According to optB86b-vdW, orthorhombic RhPtO4 (space group Cmmm) has a theoretical band gap of 0.00 eV. At the HSE06 level, Be3La2As2P2 (space group Amm2) shows a theoretical band gap of 0.00 eV. According to PBE, zinc-blende ZnS has a theoretical band gap of 2.02 eV. Experiment gives it a band gap of 3.68 eV (cubic, 298 K). At the HSE06@PBE level, monoclinic SnGeS2Se2 (space group Cm) shows a theoretical band gap of 0.72 eV. According to PBEsol, tetragonal SnPb2CGe2 (space group I-4m2) has a theoretical band gap of 0.00 eV. According to TPSS, hexagonal graphite (C) has a theoretical band gap of 0.00 eV. Experimentally, it has a band gap of 0.0 eV (graphite, 0 K). At the optB88-vdW level, monoclinic SnSi5 (space group Pm) shows a theoretical band gap of 0.29 eV. At the r2SCAN+D3(BJ) level, a nanosheet of tetragonal CuSe (space group P4/nmm) (layer count 3) shows a theoretical band gap of 0.00 eV. At the LDA level, hexagonal Ti3Ag (0001) (space group P63/mmc) (d_slab = 7.2 Å) shows a theoretical band gap of 0.00 eV. According to LDA, tetragonal NbH (001) (space group I4/mmm) (d_slab = 11.8 Å) has a theoretical band gap of 0.00 eV. At the HSE06@PBE level, orthorhombic GaB2N3 (100) (space group Imm2) (d_slab = 8.2 Å) shows a theoretical band gap of 3.48 eV. According to PBEsol, cubic Sr2GaVO6 (space group Fm-3m) has a theoretical band gap of 1.43 eV.